Calculated properties

r2SCAN gives RuZn (P4/nmm) a clean-limit coherence length (r2SCAN) of 3518 nm, a defect-free London length λ$_L$ with the r2SCAN functional of 70 nm, a product λ⟨ω²⟩ of EPC constant and mean square phonon frequency of 145 meV² and an Allen-Dynes logarithmic average frequency ω$_{ln}$ calculated with the r2SCAN functional of 10.6 meV.
r2SCAN gives SrSiH (R$\bar{3}$m) a clean-limit coherence length (r2SCAN) of 1657 nm, a defect-free London length λ$_L$ with the r2SCAN functional of 112 nm, a r2SCAN product λ⟨ω²⟩ of EPC constant and mean square phonon frequency of 624 meV² and a logarithmically averaged phonon energy ħω_log of 24.9 meV.
r2SCAN gives Zr$_5$NiSb$_3$ (P6$_3$/mcm) a clean-limit coherence length (r2SCAN) of 365 nm, a defect-free London length λ$_L$ with the r2SCAN functional of 76 nm, a product λ⟨ω²⟩ of EPC constant and mean square phonon frequency of 144 meV² and an Allen-Dynes logarithmic average frequency ω$_{ln}$ calculated with the r2SCAN functional of 15.6 meV.
r2SCAN predicts that Nb$_3$B$_4$ (Immm) has a clean-limit coherence length (r2SCAN) of 3493 nm, a defect-free London length λ$_L$ with the r2SCAN functional of 39 nm, a r2SCAN product λ⟨ω²⟩ of EPC constant and mean square phonon frequency of 756 meV² and a logarithmically averaged phonon energy ħω_log of 35.9 meV.